MoSeTe (space group #186)
functional: r²SCAN+rVV10
lowest optical phonon at the zone centre (negative if imaginary): 24.57 cm⁻¹

Bi2S2Se (space group #164)
functional: PBE+D3(BJ)
density: 5.609 g/cm³
mean distance to the nearest neighbour: 2.692 Å
lattice constant a: 4.412 Å
lattice constant c: 9.852 Å
mean distance from the Bi site to its 4 nearest neighbours: 2.729 Å

Ta3MoO8 (space group #71), P = 20 GPa
functional: GGA-PBEsol
density of states within about 0.4 eV of the Fermi level: 0.379 states/eV per atom
spin polarisation near the Fermi level: -4.36 %

InGaO3 (space group #8), +3.6% (001) biaxial strain
functional: GGA-PBEsol
remark: doubtful
hole mass (harmonic mean over directions): 0.601 m_e

hexagonal manganese(II) telluride, -1.5% axial strain in the [0001] direction
functional: r²SCAN
largest spin moment on one atom: 4.241 μB
measured: unstrained MnTe (NiAs type, P63/mmc): ordered moment 5 μB (for Mn)

TiTaNb2N4 (space group #123), P = 4.5 GPa
functional: GGA-PBEsol
lattice constant a: 3.060 Å
lattice constant c: 8.612 Å
density: 9.694 g/cm³
mean distance to the nearest neighbour: 2.124 Å
shortest distance from N to its first shell of neighbours: 2.104 Å
longest distance from N to its first shell of neighbours: 2.202 Å

Hg3S2Se (space group #156)
functional: LDA
density: 7.999 g/cm³
mean distance to the nearest neighbour: 2.537 Å
lattice constant a: 4.174 Å
lattice constant c: 10.25 Å
mean distance from the Hg site to its 4 nearest neighbours: 2.559 Å

In3BAs4 (space group #6), +4.5% axial strain in the [010] direction
functional: LDA
calculated band gap: 0.00 eV

Zn4HgTe5 (space group #44)
functional: PET-MAD-S 1.6+D3(BJ) (machine-learned potential)
lowest optical phonon at the zone centre (negative if imaginary): 28.22 cm⁻¹

HfTe2, sheet
functional: GGA-PBE
lattice constant a: 3.970 Å
mean distance to the nearest neighbour: 2.897 Å
height between the outermost atoms: 3.544 Å

HfZrN2 (space group #187)
functional: r²SCAN
volume: 11.8 Å³/atom

wurtzite aluminum nitride, -0.8% (10-10) biaxial strain
functional: LDA
energy relative to the unstrained cell: 1.757 meV/atom
mean in-plane stress, positive in tension: -3.389 GPa